Calculated properties

Q: What does DFT (PBEsol) give for the (100) In3Ga2As4Sb surface (Imm2) (6.4 Å thick layer)?
A: The ionization potential (IP) is 4.74 eV.